DFT (PBEsol) run on Sr3Lu4O9 [R32] finished: ΘD (elastic) = 365.0 K
hybrid DFT (HSE06) run on tetragonal Y2CoPtB [P4/mmm], (110) biaxial strain, ε = +3% finished: calculated energy band gap = 0.00 eV